When the gas-phase reaction Cr(CO)5(thf) → Cr(CO)5 + THF (thf: tetrahydrofuran) is calculated with PBE0-D3(BJ), the Cr-O distance to the leaving ligand in the reactant is 2.174 Å, the total Wiberg-Mayer bond order to the leaving ligand is 0.20, the relaxed force constant of the bond that breaks is 89 N/m, the Bader charge on the leaving ligand in the reactant is 0.06 e and the electronic dissociation energy to unrelaxed fragments is 107 kJ/mol.

We ran PBE0-D3(BJ) on the gas-phase reaction Cr(hfac)3 → Cr(hfac)2 + hfac (hfac: hexafluoroacetylacetonato) and found that its Cr-O distance to the leaving ligand in the reactant is 1.969 Å, its total Wiberg-Mayer bond order to the leaving ligand is 0.79, its Bader charge on the leaving ligand in the reactant is -0.66 e and its electronic dissociation energy to unrelaxed fragments is 468 kJ/mol.